Simulation summary

crystal & symmetry & system & method & remark & result \\
\hline
gas-phase dissociative ionization e⁻ + Pd(OH)(dmap) → Pd(OH) + dmap⁺ (rearranged) + 2 e⁻ & - & dmap: 1-dimethylamino-2-propoxo & PBE0-D3(BJ)//ωB97X-D3(BJ) & not checked against measurements & thermochemical onset at 0 K 7.40 eV \\
amorphous Si3N4 with 4.3 NH2 and 4.3 NH per nm² & - & etch step (*N)3Si(NH2) + HF(g) → (*N)2SiF(NH2) + *NH (HF breaking the Si-N back bond), at the Si that starts bonded to N at 1.73, N at 1.73, N at 1.79 and N at 1.79 Å, whose 1.79 Å bond breaks, 1.16 nm² cell & r2SCAN+rVV10 & this method missed its lab check on barriers; a higher saddle may lie on the way; its edge-sharing tetrahedra may be unusually reactive; one patch of a glass that a learned potential made; one site of one small amorphous model; the surface is metastable, as it has a lower form & barrier height ΔE‡ above the adsorbed pre-reaction complex 0.90 eV; TS energy relative to isolated reactants -0.12 eV \\
the transition state of the gas-phase silylation Rh(hfac)(CO)2 + SiH2Cl2 → Rh(SiHCl2)(CO)2 + Hhfac & - & singlet path, step 2 of 2; Hhfac: hexafluoroacetylacetone (enol), hfac: hexafluoroacetylacetonate & ωB97X-D3(BJ) & - & imag. freq. (abs. value) 88 cm^-1; r(Rh–H) for the extra bond linking the two reactants 1.51 Å; Mayer bond order of the additional Rh–H bond between the two reactants 0.82; sum of Hirshfeld atomic charges Σq over the fragment from reactant 1 0.05 e \\
alpha-quartz GeO2 & P3121 & Hf on Ge's site next to a vacancy of O, charge +1, spin 1/2, about C1 symmetry, nucleus: Ge with 3 O at 1.77 to 1.78 Å, with the most spin & HSE06 hybrid DFT & this charge is never the stable one; the isotropic part lacks core polarization & smallest-magnitude principal value of the ⁷³Ge hyperfine tensor -627 MHz; germanium-73 hyperfine tensor eigenvalue with the middle absolute value -628 MHz; principal ⁷³Ge HFCC of greatest magnitude -695 MHz \\
bare amorphous Al2O3 & - & ligand transfer O* + COF2 → O-COF* + F*, which hands F to a top Al atom (originally bonded to 3 O), 1.11 nm² cell & transition-state theory on ωB97M-V//r2SCAN+rVV10 & not checked against measurements; a higher saddle may lie on the way; one patch of a glass that a learned potential made; the saddle covers only a later part of the step & log10 of the unimolecular rate constant in s⁻¹ at 150 °C, adsorbed state to transition state 8.1; log10 of the unimolecular rate constant in s⁻¹ at 250 °C, adsorbed state to transition state 8.9; log10 of the unimolecular rate constant in s⁻¹ at 350 °C, adsorbed state to transition state 9.5 \\
F–Si(100)(2×1) with one Si–F bond per dimer atom & - & N atom (in C8H24N4Zr; bonded to 2 C and Zr; one of 2 alike) of reacted Zr(NMe2)4 (split into C4H12F2N2Zr (with F2 from the slab, with no bond to the surface) and 2 × C2H6N (on Si)), 0.85 nm⁻² coverage & r2SCAN ΔSCF on r2SCAN+rVV10 geometries & not checked against measurements; other products may be lower & N 1s core-level shift relative to N bonded to 2 C and Zr in gas-phase Zr(NMe2)4 0.28 eV; initial-state contribution to the N 1s core-level shift relative to N bonded to 2 C and Zr in gas-phase Zr(NMe2)4 1.30 eV; screening contribution to the N 1s binding-energy shift relative to N bonded to 2 C and Zr in tetrakis(dimethylamido)zirconium vapour -1.02 eV \\
Fe & Im-3m & cleavage through a sheet of As on Fe sites in the (100) plane, 3.22 As per nm² or 1 per 4 primitive cells of the plane, neutral cell, cut between atomic planes 1.39 Å apart & DFT (PBEsol) & - & decohesion energy without relaxation at a separation of 0.25 Å beyond the equilibrium interplanar spacing 0.365 J/m²; decohesion energy without relaxation at a separation of 0.45 Å beyond the equilibrium interplanar spacing 0.971 J/m²; decohesion energy without relaxation at a separation of 0.59 Å beyond the equilibrium interplanar spacing 1.459 J/m²; decohesion energy without relaxation at a separation of 0.65 Å beyond the equilibrium interplanar spacing 1.672 J/m²; decohesion energy without relaxation at a separation of 0.9 Å beyond the equilibrium interplanar spacing 2.514 J/m²; decohesion energy without relaxation at a separation of 1.4 Å beyond the equilibrium interplanar spacing 3.697 J/m² \\
a Si dangling bond (backed by two O and one Si) near the interface of SiO2 on Si(111) & - & 1.4 Å into the amorphous SiO2 from interface 1, total charge +1, reaction: Si-H + H in a bond of the channel → bare Si + H2 & r2SCAN + transition-state theory with a kT/h prefactor & one path at one site in one model; the same calculation in HSE06 missed its lab check & base-10 logarithm of the reverse rate constant (s⁻¹) including zero-point energy at 125 °C 1.5; base-10 logarithm of the reverse rate constant (s⁻¹) including zero-point energy at 400 °C 6.4 \\
the reaction CH3CH2I* → C2H5* + I* on Ru(0001) precovered with 9.8 CO per nm² & - & 1.02 nm² cell & harmonic transition-state theory on rev-vdW-DF2 & this method missed its lab check on clean surfaces' barriers & log10 of the forward rate constant in s⁻¹ at 200 °C 5.6; log10 of the forward rate constant in s⁻¹ at 300 °C 6.8; log10 of the forward rate constant in s⁻¹ at 400 °C 7.7; log10 of the backward rate constant in site⁻¹ s⁻¹ at 300 °C and unit coverages 1.2 \\
amorphous oxide of Ga and Zn in the atomic ratio 2:1 & - & Zn atom (bonded to 4 O; 3.87 Å from the defect) at an O vacancy (charge 0; the missing O was bonded to 2 Ga and 1 Zn; nearest metals Ga at 1.5 Å, Ga at 1.6 Å, Zn at 1.6 Å, Zn at 3.7 Å and Ga at 3.8 Å) & r2SCAN meta-GGA & such values missed their lab check; a learned potential made the glass; the sign means little, as η is near 1 & QCC C_Q for Zn-67 -20.5 MHz; electric-field-gradient (EFG) asymmetry η 0.98 \\
TiO2 & P42/mnm & rutile-type structure, in shear on (110) along [001], other stresses relaxed & r2SCAN meta-GGA & past the first instability in r2SCAN & normal strain ε$_{n}$ across the shear plane at γ = 24.5% 2.8 %; normal strain ε$_{n}$ across the shear plane at γ = 26.2% 3.3 %; normal strain ε$_{n}$ across the shear plane at γ = 28% 3.8 % \\
bare (010) face of beta-Ga$_{2}$O$_{3}$ & - & Al atom (in CH3AlCl; bonded to C and Cl, and to 2 O of the surface) of reacted AlMe2Cl (split into CH3AlCl (on Ga and O) and CH3 (on Ga)), 0.73 nm⁻² coverage & r2SCAN ΔSCF on r2SCAN+rVV10 geometries & not checked against measurements; the surface is metastable, as it has a lower form; other products may be lower & Al 2p3/2 photoelectron binding-energy shift ΔE$_{b}$, taking Al bonded to 2 C and Cl in gaseous AlCl(CH3)2 as zero -0.41 eV; initial-state term of the Al 2p3/2 core-level shift versus Al with 2 C and Cl neighbours in AlMe2Cl vapour 0.82 eV; final-state (screening) contribution to the Al 2p3/2 core-level shift relative to Al bonded to 2 C and Cl in gaseous AlMe2Cl -1.23 eV \\
hexagonal La$_{2}$O$_{3}$ & P$\bar{3}$m1, no. 164 & Ge substituting for La (GeLa), spin-polarized, total moment 0 μB at charge state +1 and 1 μB at charge state 0 & HSE06 hybrid DFT & one charge is never the lowest (negative U); the host also self-traps holes; from an extrapolated curve; such barriers missed their lab check, and real ones can be far lower & hole capture barrier from Marcus theory (initial charge state 0) 0.69 eV \\
monoclinic As$_{2}$Se$_{3}$ & - & Ni interstitial defect (Ni$_{\mathrm{i}}$) & r2SCAN+rVV10 with HSE06 band edges & a lower state may be missing; a charge may not be stable & ZPL energy for electron capture by the +1 charge state 1.26 eV; lattice relaxation energy for electron capture by the +1 charge state 0.88 eV \\
C vacancy with added 3 H near the interface of SiO2 on the polar faces of 4H-SiC & - & d = 3.8 Å into 4H-SiC, interface 1: SiO$_{2}$/Si-face 4H-SiC(0001) & HSE06 hybrid DFT & one site in one model & net spin magnetic moment in charge state 0 1 μB; highest Hirshfeld atomic spin density, on Si, q = 0 0.17 μB \\
amorphous oxide of In and Ga in the atomic ratio 2:1 & - & In atom (bonded to 5 O; 3.79 Å from the defect) at interstitial H (charge -1; as H on metal; nearest metals Ga at 1.6 Å, In at 2.1 Å, Ga at 3.0 Å, Ga at 3.1 Å and Ga at 3.4 Å) & r2SCAN meta-GGA & not checked against measurements; a learned potential made the glass; usually not the lowest form at this charge; without the cell's charged background, about 0.2 eV higher per unit of positive charge; with the core hole its sign may differ & initial-state In 1s binding energy relative to the average for indium in the defect-free film -0.03 eV; In 1s binding energy shift in the initial-state approximation, relative to the same atom without the defect -0.04 eV \\
Ge dangling bond backed by two Si and one Ge near the interface of SiO$_{2}$ on relaxed Si$_{0.5}$Ge$_{0.5}$(001) & - & 0.5 Å into the Si0.5Ge0.5 from interface 2, total charge 0, reaction: Ge• + HCl → Ge-Cl + H & r2SCAN+rVV10 & one path at one site in one model; the released atom ends up bonded, not free; not checked against measurements & initial-state energy relative to the isolated neutral dangling bond and gas-phase HCl 0.28 eV; E$_{FS}$ relative to neutral DB + HCl(g) -0.42 eV \\
monoclinic HfO$_{2}$(001) hydroxylated to 7.6 bridged OH groups/nm² & - & O atom (bonded to H and O; accepting an H bond from O, donating an H bond to O) of intact adsorbed H2O2, 0.95 nm⁻² coverage & r2SCAN ΔSCF on r2SCAN+rVV10 geometries & its lab check passed, but had no case like this; less sure, as electrons probably drifted into a level that the hole pulls down & O 1s core ionization energy (relative to the vacuum level of the surface with no adsorbate, calibrated using one experimental peak) 538.45 eV; O 1s binding energy shift relative to the substrate peak 3.15 eV; core-hole screening contribution to the O 1s BE shift relative to the substrate signal 0.84 eV \\
amorphous In-Ga-Zn oxide (In:Ga:Zn = 5:1:6) & - & O atom (bonded to 1 In, 1 Ga and 1 Zn; 2.95 Å from the defect) at an O vacancy holding two H (charge +2; as one H on metal and a hydroxyl; the missing O was bonded to 4 Zn; nearest metals Zn at 1.9 Å, Zn at 1.9 Å, Zn at 2.0 Å, Zn at 2.0 Å and Ga at 3.6 Å) & r2SCAN meta-GGA & not checked against measurements; a learned potential made the glass; without the cell's charged background, about 0.2 eV higher per unit of positive charge; with the core hole its sign may differ & initial-state O 1s binding energy relative to the average for oxygen in the defect-free film 0.44 eV; O 1s binding energy shift in the initial-state approximation, relative to the same atom without the defect 0.17 eV \\
H_i near the interface between amorphous Al$_{2}$O$_{3}$ and β-Ga$_{2}$O$_{3}$($\bar{2}$01) & - & 0.2 Å into the β-Ga2O3 from interface 1, bonded to 1 O at charge +1, bonded to 3 Al at charge -1 & HSE06 hybrid DFT & one site in one model; this method missed its lab check & effective correlation energy U for defect charge q = 0 -3.13 eV \\
wurtzite BeO & - & F-vacancy pair (FO–VO), at the global minimum of its migration energy profile & r2SCAN meta-GGA & a rival form or path lies close; not checked against measurements & lowest principal value of the elastic dipole tensor for q = +1, E$_{F}$ = E$_{VBM}$ (positive = expansive) -3.0 eV; P$_{2}$ (principal elastic dipole components ordered P$_{1}$ ≤ P$_{2}$ ≤ P$_{3}$, positive = expansive), q = +1, E$_{F}$ = E$_{VBM}$ -1.8 eV; largest principal elastic dipole component, q = +1, Fermi level referenced to and set at the VBM (positive sign for lattice dilation) 5.6 eV \\
α-cristobalite SiO$_{2}$(101) surface with 4.9 single silanol groups per nm² & - & C atom (bonded to 2 H, N and C; one of 6 alike) of intact adsorbed Al(NEt2)3, 0.61 nm⁻² coverage & PBEsol ΔSCF on r2SCAN+rVV10 geometries & not checked against measurements; at best metastable, as a reacted form is lower & core-level C 1s binding-energy shift (relative to C bonded to 2 H, N and C in gaseous Al(NEt2)3) -0.08 eV \\
cubic AlAs$_{8}$Ga$_{7}$ & F$\bar{4}$3m, no. 216 & Ta substituting for Ga (TaGa), ordered compound, not a random alloy, Wyckoff site 4a, 4 × As at d$_{avg}$ = 2.46 Å & r2SCAN with HSE06 band edges & a charge may not be stable & maximum stable charge state 2 e \\
amorphous oxide with a metal composition of In:Ga:Zn = 3:1:2 & - & In atom (bonded to 6 O; 3.62 Å from the defect) (the higher in shift of 2 such) at interstitial H (charge -1; as H on metal; nearest metals Ga at 1.7 Å, In at 1.9 Å, In at 2.3 Å, Zn at 3.2 Å and Ga at 3.5 Å) & r2SCAN meta-GGA & not checked against measurements; a learned potential made the glass; usually not the lowest form at this charge; without the cell's charged background, about 0.2 eV higher per unit of positive charge; with the core hole its sign may differ & initial-state In 1s binding energy relative to the average for indium in the defect-free film 0.05 eV; In 1s binding energy shift in the initial-state approximation, relative to the same atom without the defect -0.17 eV \\
amorphous Ga-Zn oxide (Ga:Zn = 1:1) & - & O atom (neighbours Ga at 1.81 Å (which has 4 O), Zn at 1.87 Å (3 O), Zn at 1.93 Å (4 O); 3.08 Å from the defect) at an O vacancy (charge +2; the missing O was bonded to 3 Ga; nearest metals Ga at 1.8 Å, Ga at 2.2 Å, Ga at 2.5 Å, Zn at 2.9 Å and Zn at 3.8 Å) & HSE06 ΔSCF on r2SCAN geometries & not checked against measurements; a learned potential made the glass; includes a lasting rearrangement of the glass; without the cell's charged background, about 0.2 eV higher per unit of positive charge & oxygen 1s core-level binding energy minus its mean value in the film without defects -0.03 eV \\
SiH$_{4}$ on Si-terminated CoSi$_{2}$(111) with 3.4 acac nm⁻² preadsorbed & - & 1.49 nm² cell, acac: acetylacetonate & rev-vdW-DF2 & the surface itself rearranges; the layer rearranges into a lower form than its reference; the layer has a lower arrangement that the search missed & silicon–hydrogen bond length in the adsorbate 1.49 Å \\
amorphous oxide of Ga and Zn in the atomic ratio 5:1 & - & O atom (bonded to 3 Ga; 2.66 Å from the defect) at an O vacancy with one H 2.4 Å away (charge -1; as H on metal; the missing O was bonded to 3 Ga; the metals nearest to the vacant site are Ga at 1.5 Å, Ga at 1.7 Å, Ga at 2.1 Å, Ga at 3.1 Å and Zn at 3.4 Å) & LAK on r2SCAN geometries & such values missed their lab check; a learned potential made the glass; metals trap two of the electrons & ¹⁷O quadrupolar coupling constant C_Q 5.19 MHz \\
2-atom Re cluster on the bare TiC(100) surface & - & lowest-energy structure found, unreacted with the surface & DFT (PBEsol) & the same calculation in r2SCAN+rVV10 missed its lab check & −E$_{form}$ per atom of the adsorbed cluster, relative to isolated adatoms (positive = stable) 0.34 eV; single-atom removal energy, referenced to an isolated adatom on the surface 0.69 eV; energy per atom relative to the bulk metal 2.93 eV; per-atom atomisation energy of the adsorbed cluster into gas-phase atoms, leaving the clean slab 5.86 eV \\
fluorinated m-ZrO$_{2}$($\bar{1}$11) with 18.0 F/nm² & - & reaction Zr(SCH3)2* + 2 F* → Zr vacancy + ZrF2(SCH3)2(g) at a top Zr atom (originally bonded to 6 F; already out on the surface, 6.4 Å from its lattice site), reconstructed surface, 1.33 nm² cell & r2SCAN+rVV10 & not checked against measurements; a state may be metastable; includes a rearrangement of the surface; the surface has many rebuilt forms, and lower ones may exist; the surface is metastable, as it has a lower form & energy required for desorption of the etch product 3.53 eV \\
AlH(CH$_{3}$)$_{2}$ on Al/Ir-terminated IrAl(110) in the presence of preadsorbed CH$_{2}$CHCH$_{2}$ (2.9 × 10¹⁴ cm⁻²) & - & in-plane cell area 1.02 nm² & rev-vdW-DF2 & this method missed its lab check on clean surfaces; a bond is so stretched that an adsorbate may be little more than its pieces; it may split as it lands & weakening of adsorption relative to the clean surface (positive if weaker) 0.00 eV \\
step WOCl$_{4}$* + H* -> WOCl$_{3}$* + HCl* on Si-terminated tetragonal WSi$_{2}$(112) at 7.2 H per nm² precoverage & - & in-plane cell area 1.24 nm² & r2SCAN+rVV10//rev-vdW-DF2 & the same calculation in rev-vdW-DF2 missed its lab check on clean surfaces' barriers; the barrier may be too high, as the path starts above the reactants' lowest state; the layer rearranges into a higher form than its reference, and a lower one may exist; the clean surface's value is doubtful; the barrier may be too low, as DFT didn't follow the whole path; the clean surface was searched harder than the layer; DFT didn't follow the whole path; further bonds break past the saddle & change in transition-state energy from the clean surface, with both energies relative to the gas 1.00 eV \\
wurtzite GaN & P6$_{3}$mc, no. 186 & Ca-Sc pair (CaGa–ScGa), charge +1, spin 1, about Cs symmetry, nucleus: Sc with 4 N at 2.02 to 2.08 Å, part of the defect, 4.84 Å from the atom with the most spin & PBEsol on HSE06 geometries & - & local spin population from Voronoi analysis 0.004 electrons \\